PBEsol gives monoclinic AgMnO₂ (C2/m) ((100) biaxial strain, ε_∥ = +2%, ε_⊥ = 0) (remark: not the ground state) a lowest optical phonon at the zone centre (negative if imaginary) of 83.01 cm⁻¹.
r2SCAN gives orthorhombic As₂SiO₅ (Cmc2₁) a lowest optical phonon at the zone centre (negative if imaginary) of 57.88 cm⁻¹, a mean electronic relative permittivity of 3.240 and a long-wavelength refractive index (mean over directions) of 1.800.
rVV10 gives monoclinic InBrI₂ (Cm) a lowest optical phonon at the zone centre (negative if imaginary) of 29.67 cm⁻¹.
MACE-MPA-0 (machine-learned potential) predicts that HgRh2NiC (P4/mmm) has a lowest optical phonon at the zone centre (negative if imaginary) of 91.77 cm⁻¹.
PBEsol gives Ni5SiAs (P4/mmm) (-1% uniaxial strain along [001]) a lowest optical phonon at the zone centre (negative if imaginary) of 149.5 cm⁻¹.
rVV10 predicts that rhombohedral MgAcGeBr (R3̄m) (under an applied pressure of 0.5 GPa) has a lowest optical phonon at the zone centre (negative if imaginary) of 36.03 cm⁻¹.
MACE-MPA-0 (machine-learned potential) gives KBaBiI6 (P312) a lowest optical phonon at the zone centre (negative if imaginary) of -25.69 cm⁻¹.
WC predicts that CrB-type VB has a lowest optical phonon at the zone centre (negative if imaginary) of 289.5 cm⁻¹.
PET-OMat-S (machine-learned potential) predicts that monoclinic Na₂SnCd₂Te₄ (C2/m) has a lowest optical phonon at the zone centre (negative if imaginary) of -30.35 cm⁻¹.
GAM predicts that In5SnSb3Te (P1) (-3.6% uniaxial strain along [010]) has a lowest optical phonon at the zone centre (negative if imaginary) of 43.53 cm⁻¹.
r2SCAN+D3(BJ) gives epsilon-InSe (shear strain of +2.25% between the [11̄00] and [0001] directions) a lowest optical phonon at the zone centre (negative if imaginary) of 16.71 cm⁻¹.
PET-OMat-S (machine-learned potential) predicts that orthorhombic Ir₂RhAl₃ (Cmmm) has a lowest optical phonon at the zone centre (negative if imaginary) of 104.8 cm⁻¹.
HSE06 predicts that tetragonal MnGa₂Se₄ (I4̄) ((001) biaxial strain, ε_∥ = -3.6%, ε_⊥ = 0) has a lowest optical phonon at the zone centre (negative if imaginary) of 74.31 cm⁻¹.
PBEsol gives rhombohedral La₄Mg₃Ga (R3̄m) a lowest optical phonon at the zone centre (negative if imaginary) of 65.90 cm⁻¹.
PET-OMat-S (machine-learned potential) gives orthorhombic NbB₄ (Immm) a lowest optical phonon at the zone centre (negative if imaginary) of 338.7 cm⁻¹.
r2SCAN gives rhombohedral TiMo₂Si₂C₅ (R3m) ((0001) biaxial strain, ε_∥ = +2%, ε_⊥ = 0) a lowest optical phonon at the zone centre (negative if imaginary) of 69.69 cm⁻¹.